DFT results

* ZnLaRu₂Ge₂ (P4mm), lattice parameters set to MgLaRu₂Ge₂ values: HSE06 hybrid DFT density of states N(E) averaged over approximately E_F ± 0.2 eV 0.286 states/eV per atom
* ScMnCuPt (F4̄3m): r2SCAN meta-GGA density of states N(E) averaged over approximately E_F ± 0.2 eV 0.529 states/eV per atom, Fermi velocity averaged over the Fermi surface 6.136 10⁵ m/s, spin polarization around the Fermi energy -4.73 %, highest spin moment of any atom 4.223 μB
* HfSnS₄ (Cmmm): DFT-LDA density of states N(E) averaged over approximately E_F ± 0.2 eV 0.096 states/eV per atom
* WMoSi₂C₄ (P3m1): DFT-LDA density of states N(E) averaged over approximately E_F ± 0.2 eV 0.391 states/eV per atom
* C15 NbCr2 (Fd-3m): OFR2 density of states N(E) averaged over approximately E_F ± 0.2 eV 1.089 states/eV per atom
* trimanganese silicide (Pm3̄n): r2SCAN meta-GGA density of states N(E) averaged over approximately E_F ± 0.2 eV 0.861 states/eV per atom, spin polarization around the Fermi energy 57.16 %, highest spin moment of any atom 1.789 μB [experiment: Mn3Si (DO3, Fm-3m): ordered moment 1.72 μB (for Mn, B site)]
* Ti₂MoSi (Ama2): DFT (PBEsol) density of states N(E) averaged over approximately E_F ± 0.2 eV 1.212 states/eV per atom, polycrystalline shear modulus in the Voigt-Reuss-Hill approximation 76.62 GPa, Hill-averaged Young's modulus 201.0 GPa, VRH Poisson's ratio 0.311, polycrystalline longitudinal sound velocity 6.704 km/s, polycrystalline shear wave velocity 3.508 km/s
* NbV₂CN₂ (Amm2): DFT (PBEsol) density of states N(E) averaged over approximately E_F ± 0.2 eV 0.578 states/eV per atom, polycrystalline shear modulus in the Voigt-Reuss-Hill approximation 211.3 GPa, Hill-averaged Young's modulus 520.9 GPa, intraband plasma frequency ω_p (isotropic average) 3.259 eV, direction-averaged resistivity scaling figure of merit (ρ_0λ) 12.88 10⁻¹⁶ Ω m², VRH Poisson's ratio 0.233
* Lu₂NO (R3̄m): r2SCAN meta-GGA density of states N(E) averaged over approximately E_F ± 0.2 eV 0.222 states/eV per atom, Fermi velocity averaged over the Fermi surface 8.516 10⁵ m/s, intraband plasma frequency ω_p (isotropic average) 6.141 eV, unscreened plasma energy in the basal plane 6.418 eV, intraband plasma frequency ω_p (E ∥ c) 5.545 eV, direction-averaged resistivity scaling figure of merit (ρ_0λ) 12.36 10⁻¹⁶ Ω m²
* YV₂Sn₂ (I4/mmm): DFT (PBEsol) density of states N(E) averaged over approximately E_F ± 0.2 eV 0.511 states/eV per atom
* VZrCN (R3̄m): vdW-DF-cx density of states N(E) averaged over approximately E_F ± 0.2 eV 0.481 states/eV per atom
* Nb (Fddd), +0.75% biaxial strain in the (010) plane: HSE06 hybrid DFT density of states N(E) averaged over approximately E_F ± 0.2 eV 0.902 states/eV per atom, Fermi velocity averaged over the Fermi surface 6.361 10⁵ m/s, strain energy per atom 1.669 meV/atom, average in-plane stress (σ_xx + σ_yy)/2 (tensile > 0) 1.780 GPa
* Nb₃C₂ (P4/mbm): HSE06 hybrid DFT density of states N(E) averaged over approximately E_F ± 0.2 eV 0.343 states/eV per atom
* V₂Ag (Fmmm): r²SCAN+SOC density of states N(E) averaged over approximately E_F ± 0.2 eV 0.838 states/eV per atom, Fermi velocity averaged over the Fermi surface 2.820 10⁵ m/s
* TiPt₅P (P4/mmm), lattice parameters set to ScPt₅P values: OFR2 density of states N(E) averaged over approximately E_F ± 0.2 eV 0.593 states/eV per atom
* RhPt2Ge2 (P-3m1): DFT (PBEsol) density of states N(E) averaged over approximately E_F ± 0.2 eV 0.560 states/eV per atom